Al2BaSi2(101) surface (space group I4/mmm), 12.0-Å-thick slab / PBEsol / N(E) within ~0.2 eV of EF: 0.371 states/eV per atom
Sc5S2(001) surface (space group C2/c), 9.3-Å-thick slab / PBEsol / N(E) within ~0.2 eV of EF: 1.317 states/eV per atom
CuAg4(0001) surface (space group R-3m), 11.4-Å-thick slab / LDA / N(E) within ~0.2 eV of EF: 0.275 states/eV per atom
Ga2MnMg6, film with its surfaces parallel to the (10-10) planes, about 14 Å thick, orientation given in the ordered crystal's axes, with indium in place of the outermost gallium / HSE06 / N(E) within ~0.2 eV of EF: 0.381 states/eV per atom / degree of spin polarisation around EF: -2.61 % / largest local magnetic moment (spin contribution): 4.332 μ_B
FeRuTi6(100) surface (space group I4/mmm), 10.6-Å-thick slab / N12 / N(E) within ~0.2 eV of EF: 1.240 states/eV per atom
Pt2Mg5(001) surface (space group C2/c), 7.5-Å-thick slab / HISS / N(E) within ~0.2 eV of EF: 0.339 states/eV per atom
Zn3PtY3Si2(10-10) surface (space group P-62m), 11.7-Å-thick slab / r²SCAN / N(E) within ~0.2 eV of EF: 0.418 states/eV per atom
HfTiTaPd (space group P4mm), (110) surface, 9.1 Å film / PBEsol / N(E) within ~0.2 eV of EF: 1.142 states/eV per atom
GaRh3(100) surface (space group Pmmn), 6.6-Å-thick slab / HSE06 / N(E) within ~0.2 eV of EF: 0.780 states/eV per atom
V5Si3 (space group I4/mcm), (101) surface, 6.3 Å film / HSEsol / N(E) within ~0.2 eV of EF: 0.511 states/eV per atom
CuAgS6 (space group C2/m) / HISS / N(E) within ~0.2 eV of EF: 0.252 states/eV per atom
Ba2Zn, (110) film, about 12 Å thick / HSE12 / N(E) within ~0.2 eV of EF: 0.761 states/eV per atom
PdRh2(100) surface (space group I4/mmm), 8.1-Å-thick slab / WC / N(E) within ~0.2 eV of EF: 1.865 states/eV per atom
Ta2NbW3 (space group Cmmm), (010) surface, 6.8 Å film / HSE12 / N(E) within ~0.2 eV of EF: 0.698 states/eV per atom
Sc5GeS4 (space group I4/m), (100) surface, 8.2 Å film / optB86b-vdW / N(E) within ~0.2 eV of EF: 0.479 states/eV per atom
SnGa2Co2(0001) surface (space group P-3m1), 4.9-Å-thick slab / HSE06 / N(E) within ~0.2 eV of EF: 0.473 states/eV per atom
W5Ta4Ti (space group P4/mmm) / PBEsol / N(E) within ~0.2 eV of EF: 0.885 states/eV per atom
alpha-molybdenum monoboride(100) surface, 6.2-Å-thick slab / HSE12s / N(E) within ~0.2 eV of EF: 0.446 states/eV per atom
cobalt monosilicide (space group Pnma) / r²SCAN+rVV10 / N(E) within ~0.2 eV of EF: 0.249 states/eV per atom / degree of spin polarisation around EF: -0.11 % / largest local magnetic moment (spin contribution): 0.546 μ_B
Bi2Sn3PdSr3, film with its surfaces parallel to the (10-10) planes, about 14 Å thick, orientation given in the ordered crystal's axes, with europium in place of the outermost strontium / PBEsol (remark: doubtful) / N(E) within ~0.2 eV of EF: 1.151 states/eV per atom
Ga2Fe3 (space group R-3m) / r²SCAN / N(E) within ~0.2 eV of EF: 0.493 states/eV per atom / degree of spin polarisation around EF: -31.75 % / largest local magnetic moment (spin contribution): 2.421 μ_B
Mg4Y3Cu2, (001) film, about 8 Å thick (on the ordered crystal's own axes) / BEEF-vdW / N(E) within ~0.2 eV of EF: 0.821 states/eV per atom
IrV3 (space group Fm-3m) / optB88-vdW / N(E) within ~0.2 eV of EF: 0.733 states/eV per atom / Fermi-surface average of vF: 2.532 10⁵ m/s
Pd4SrSi4, film with its surfaces parallel to the (100) planes, roughly 8 angstroms thick, using the ordered phase's crystallographic axes / HSE06 / N(E) within ~0.2 eV of EF: 0.176 states/eV per atom